Within DFT-PBEsol, HfTi2Al4 (I4/mmm) is found to have a mean atomic volume of 16.7 Å³/atom.
Within EAM (force field), Ta3W3Mo2 (Immm, #71) is found to have a lowest zone-centre optic mode frequency (negative when imaginary) of 76.04 1/cm.